[LAK on r²SCAN geometries] non-crystalline In–Ga–Zn oxide with [In]:[Ga]:[Zn] = 1:3:2, Ga atom (bonded to 4 O at 1.79 to 1.88 Å), defect-free, quenched sample 6 (remark: such values missed their lab check; a learned potential made the glass): quadrupole coupling C_Q of ⁷¹Ga = 18.8 MHz
[r2SCAN] zinc-blende ZnS in F-43m, substitutional Ti impurity at the Zn site (Ti_Zn), charge +2, atom: S with 1 Ti at 2.29 Å and 3 Zn at 2.46 Å, 2.3 Å from the defect: Bader charge of S (ground state) = -0.96 e, change in the Bader charge of S (from the perfect crystal) = -0.02 e
[r2SCAN] HfO2 (polar orthorhombic, No. 29) doped with Sc and W on 6.25% and 3.12% of the cation sites respectively, stress-free, one quasi-random Hf29Sc2WO64 cell, lowest unconstrained path found for polarization reversal in 32 formula units (remark: not checked against measurements): switching barrier = 62.6 meV per formula unit
[HSE06 on r²SCAN geometries] a-GaZnO (Ga:Zn = 2:1), H atom (of a hydroxyl; nearest O at 0.971 and 2.19 Å; its O has Ga at 1.94 Å (which has 3 O), Zn at 2.10 Å (4 O), Zn at 2.12 Å (4 O)) at interstitial H (charge -1; as a hydroxyl; nearest metals Ga at 2.4 Å, Zn at 2.5 Å, Ga at 2.7 Å, Zn at 2.8 Å and Ga at 2.9 Å) (remark: such values missed their lab check, which had only other elements; a learned potential made the glass; metals trap two of the electrons; includes a lasting rearrangement of the glass): quadrupole coupling C_Q of ²H = 0.286 MHz, field-gradient asymmetry η = 0.06
[r²SCAN+rVV10] hydroxylated wurtzite ZnO(0001) (5.6 bridging OH/nm²), Cl atom (in ClF2; bonded to 2 F, and to O of the surface) of reacted ClF3 (split into ClF2 (on O and Zn) and F (on Zn)), coverage 0.92 per nm² (remark: the slab has an unscreened polarization field; other products may be lower): shortest bond length Cl-F = 1.82 Å, longest bond length Cl-F = 1.97 Å, bond length Cl-O (to the surface) = 1.53 Å, height above the adsorbate-free surface's top heavy atom = 1.2 Å
[HSE06-D3(BJ)//r²SCAN+rVV10] amorphous SiO2 with 1.4 free OH per nm², ligand transfer O* + BF3 → O-BF2* + F*, which hands F to a top Si atom (originally bonded to 4 O), 1.45 nm² cell (remark: not checked against measurements; one patch of a glass that a learned potential made; the site is in a strained three-membered ring; the surface is metastable, as it has a lower form): adsorption energy before reaction (negative if bound) = -0.46 eV, reaction energy (from the separated reactants to the product) = -1.90 eV
[r²SCAN+rVV10] HfO2 (amorphous, 6.7 surface OH per nm²), surface O atom (bonded to H and Hf, and to Mo of the adsorbate; 0.1 Å below the adsorbate-free surface's top heavy atom; one of 2 alike) beside intact adsorbed Mo(NMe2)4, coverage 0.84 per nm² (remark: one small patch, and a learned potential made the glass; a lower magnetic state wasn't used; at best metastable, as a reacted form is lower): bond length O-H = 0.96 Å, bond length O-Hf = 2.09 Å, bond length O-Mo (to the adsorbate) = 2.19 Å
[TASK on r²SCAN+rVV10 geometries] shorted FeCAP made of (001)-oriented Pca21 Hf0.5Zr0.5O2 and W(110) electrodes, 8 cation planes thick, ordered alloy, bcc W strained to fit the film, abrupt single-domain model, polarization counted from cubic fluorite, with Zr in place of all the outermost cations at its top interface, polarized away from the top interface (remark: not checked against measurements): out-of-plane electric field in the film (negative if it opposes the polarization) = 2.8 MV/cm
[rev-vdW-DF2] clean (100) facet of TiN, ordered monolayer of the phosphonic acid C12H24F3O3P (R-PO(OH)2 → RPO3H* + ½ H2, R = 12,12,12-trifluorododecyl), 3.74 molecules per nm², 1 per cell: number of gauche bonds in the tails = 0 per cell, mean number of bonds to the surface = 2 per molecule, mean bond length from the molecule's O to the surface's Ti = 2.07 Å
[PBEsol] diffusion of the interstitial F along the Σ5 (310)[001] symmetric tilt grain boundary in θ-CuAl2 (remark: not checked against measurements): segregation energy from the same defect in bulk CuAl2 (negative if bound) = -0.03 eV
[r²SCAN + harmonic transition-state theory] one additional S atom incorporated in an amorphous WSi2 matrix, mean over cells, no tunneling (remark: not checked against measurements; a most stable site has a host atom moved to another place, and a lower one may have been missed; for H in metallic glasses such barriers are mostly above the measured ones; a learned potential made the glass; may be off by several orders of magnitude): log10 of the diffusivity in m²/s (25 °C) = -63.2, log10 of the diffusivity in m²/s (100 °C) = -51.9, log10 of the diffusivity in m²/s (400 °C) = -31.8
[LAK on r²SCAN geometries] AlSb (F-43m) with Zn on 3.12% of the Al sites (5.4×10²⁰ cm⁻³), periodic array of neutral dopants, at the undoped r2SCAN+rVV10 lattice, no spin-orbit coupling (remark: not checked against measurements): dopant scattering potential for holes (rms matrix element times cell volume, between states 0.51 Å⁻¹ apart and 0.21 eV from the band edge) = 69 eV Å³
[r²SCAN+rVV10] clean (111) surface of copper, O atom (bonded to C and Si, and to Cu of the surface; one of 2 alike) of intact adsorbed SiMe2(OMe)2, coverage 1.14 per nm²: bond length O-C = 1.43 Å, bond length O-Si = 1.66 Å, bond length O-Cu (to the surface) = 2.32 Å, height above the adsorbate-free surface's top heavy atom = 2.4 Å
[RPBE] diffusion of Ga through the fcc Rh lattice (remark: the same calculation in r2SCAN missed its lab check): energy of the substitutional Ga above the most stable state of Ga there = 0.00 eV, energy of the pair of substitutional Ga and a vacancy on Rh sites above the most stable state of Ga there = 1.60 eV
[LAK + Landauer transport] S solute at the Σ7(0001) twist GB in hcp Ru, substituting for Ru, 2.26 solute atoms per nm² (remark: the same calculation in r2SCAN missed its lab check on pure metals' clean boundaries; the solute changed the boundary's structure; may not be converged): specific resistance added to the clean boundary's = 0.027 fΩ m², specific resistance = 0.660 fΩ m², mean electron reflection probability = 52.8 %, Landauer conductance per area = 0.7999 ×10¹⁵ S/m²
[r2SCAN] a-InGaO (In:Ga = 1:5), Ga atom (bonded to 4 O; 3.61 Å from the defect) at an O vacancy (charge 0; the missing O was bonded to 1 In and 2 Ga; nearest metals Ga at 1.3 Å, Ga at 1.8 Å, In at 2.4 Å, Ga at 3.3 Å and Ga at 3.6 Å) (remark: not checked against measurements; a learned potential made the glass; with the core hole its sign may differ): initial-state Ga 1s binding-energy shift (relative to its element's mean in the defect-free film) = -0.04 eV, initial-state Ga 1s binding-energy shift (relative to the same atom without the defect) = 0.00 eV
[HSE06-D3(BJ)//r²SCAN+rVV10] bare bixbyite In2O3(111), etch step *OH + *OH → *O + H2O(g) (H2O forming from OH and a neighbouring OH; once the site has reacted with 2 HBr), 1.78 nm² cell (remark: not checked against measurements; a better way to the gas may need less; the initial surface may have a lower form): overall barrier (largest rise from any state to a later one, desorption included) = 2.65 eV
[ωB97M-V//ωB97X-D3(BJ)] gaseous SbCl(NEt2), name: chloro(diethylamido)antimony (remark: not checked against measurements): adiabatic ionization energy = 6.70 eV
[HSE06] sapphire (aluminum oxide), Ga-vacancy pair (Ga_Al–V_O), charge -1, spin 1/2, about C1 symmetry, nucleus: Al with 5 O at 1.79 to 2.09 Å, 2.51 Å from the atom with the most spin (remark: the isotropic part lacks core polarization): isotropic ²⁷Al hyperfine coupling a = 292 MHz, axial ²⁷Al hyperfine coupling b (A∥ = a + 2b) = 15.3 MHz
[rev-vdW-DF2] clean (110) facet of RuAl, ordered monolayer of the alkyne C10H18 (R-C≡CH → RCC* + ½ H2, R = octyl), 3.19 molecules per nm², 2 per cell (remark: this kind of calculation missed its lab check; r2SCAN+rVV10's magnetism here may be an artefact): monolayer thickness (from the uncoated surface's top atom to the molecules', not counting H) = 7.7 Å
[r2SCAN] Ta interstitial in carbon-doped oxide (SiCOH) with CH3:Si = 2:3, charge +2, mean over cells' lowest sites (remark: the glass is a bond-switching model): Bader charge of Ta = 2.22 e, net spin moment = 1 μB
[ωB97X-D3(BJ)] TS of the protolysis WO(NH2)3Cl(g) + NH3(g) → WO(NH2)4(g) + HCl(g), singlet path: W-Cl distance (breaking bond) = 3.84 Å, W-Cl Mayer bond order (breaking bond) = 0.10, H-N distance (breaking bond) = 1.53 Å, H-N Mayer bond order (breaking bond) = 0.23, W-N distance (forming bond) = 2.07 Å, W-N Mayer bond order (forming bond) = 0.82
[ωB97X-D3(BJ)] the gas-phase ligand exchange WOF4 + In(CH3)3 → WO(CH3)F3 + In(CH3)2F: W-F distance (reacting bond in the first reactant) = 1.85 Å, W-F Mayer bond order (reacting bond in the first reactant) = 1.02, Hirshfeld charge on the W in the first reactant = 1.01 e, In-C distance (reacting bond in the second reactant) = 2.15 Å, In-C Mayer bond order (reacting bond in the second reactant) = 1.03, Hirshfeld charge on the In in the second reactant = 0.60 e
[r2SCAN] Mg diffusion in bulk Ir (remark: this method missed its lab check): energy of the substitutional Mg above the most stable state of Mg there = 0.00 eV, energy of the pair of substitutional Mg and a vacancy on Ir sites above the most stable state of Mg there = 1.59 eV
[r²SCAN with semicore states] amorphous In-Zn oxide (In:Zn = 2:1), Zn atom (bonded to 4 O at 1.94 to 2.04 Å), defect-free, quenched sample 4 (remark: such values missed their lab check; a learned potential made the glass): quadrupole coupling C_Q of ⁶⁷Zn = 24.0 MHz
[LAK on r²SCAN geometries] non-crystalline In–Ga–Zn oxide with [In]:[Ga]:[Zn] = 3:1:2, O atom (bonded to 3 In; 3.82 Å from the defect) at an O vacancy with one H 4.0 Å away (charge -1; as H on metal; the missing O was bonded to 2 In and 2 Zn; the metals nearest to the vacant site are In at 1.3 Å, In at 1.7 Å, In at 2.8 Å, Zn at 3.8 Å and Ga at 3.8 Å) (remark: such values missed their lab check; a learned potential made the glass; metals trap two of the electrons, and in HSE06 such forms are almost never as stable as charge +1): quadrupole coupling C_Q of ¹⁷O = 4.25 MHz
[PBEsol on r²SCAN+rVV10 geometries] SrZrO3 (perovskite, 8 f.u.) with Al-for-Zr substitution (×1) and interstitial H (×1), lowest arrangement found, stress-free, space group P1, pseudocubic axes a ≤ b ≤ c (remark: not checked against measurements): mean Born effective charge of Al along a = 3.62 e, mean Born effective charge of Al along b = 3.63 e, mean Born effective charge of Al along c = 3.67 e, mean Born effective charge of O along a = -2.75 e, mean Born effective charge of O along b = -2.60 e, mean Born effective charge of O along c = -2.72 e
[r²SCAN + harmonic transition-state theory] Si dangling bond with two Si and one O back bonds near the Si(001)/HfSiO4 interface, 0.7 Å into the Si from interface 1, the upper (001) face of Si against HfSiO4, total charge +1, reaction: Si-H + H in a bond of the channel → bare Si + H2 (remark: one path at one site in one model; only H's modes are counted; no tunnelling; the same calculation in HSE06 missed its lab check): kinetic isotope effect on the reverse rate, hydrogen over deuterium (at 125 °C) = 2.4, kinetic isotope effect on the reverse rate, hydrogen over deuterium (at 400 °C) = 2.1
[ωB97M-V/SMD//B3LYP-D4] aqueous cleavage of the Sn-O bond of Sn(OH)3-OIn(OH)2(H2O) (a cluster model of an oxide of In, Ga, Zn or Sn, such as IGZO or ITO) by H2O2 (keeping its O-O bond), 3 further explicit waters, etchant at 1 mol/L, a path on which the metal first binds the new group (remark: this method missed its lab check; includes the metal's uptake of water; the metal may hold too few waters; forms with a further bridge, which can be much lower, were left out): electronic energy of the reactant complex relative to the separated reactants = -173.5 kJ/mol, electronic energy of the first transition state relative to the separated reactants (Sn-O forms and H transfer) = -148.4 kJ/mol, electronic energy of the intermediate relative to the separated reactants (with the bond whole and a new group other than water on the metal) = -177.4 kJ/mol, electronic energy of the second transition state relative to the separated reactants (Sn-O breaks) = -128.5 kJ/mol
[HSE06] H_i in a-Ga-Sn-O (Ga:Sn = 1:1), mean over sites (remark: a learned potential made the glass; not checked against measurements; the RPA puts such levels lower in energy): transition level below conduction band (+1/-1, counting only the hydride at -1) = -1.05 eV
[r2SCAN] polar Pca2₁ Hf0.5Zr0.5O2 with cation-site Al and anion-site H fractions of 6.25% and 3.12% respectively, stress-free, one quasi-random Hf15Zr15Al2O62H2 cell, uniform polarization reversal with oxygen crossing the cation planes, through Pbcm (remark: the same calculation in r2SCAN+rVV10 missed its lab check; real films switch at far lower fields): intrinsic coercive field from the path's steepest slope (forward) = 17.5 MV/cm, intrinsic coercive field from the path's steepest slope (backward) = 16.2 MV/cm
[HSE06 on r²SCAN geometries] a-InGaO (In:Ga = 1:2), O atom (bonded to 1 In and 2 Ga; 1.86 Å from the defect) at interstitial H (charge -1; as a hydroxyl; nearest metals Ga at 2.4 Å, Ga at 2.5 Å, Ga at 2.7 Å, Ga at 2.8 Å and In at 3.2 Å) (remark: such values missed their lab check; a learned potential made the glass; it may ionize in a larger cell; metals trap two of the electrons, and in HSE06 such forms are almost never as stable as charge +1): quadrupole coupling C_Q of ¹⁷O = -5.49 MHz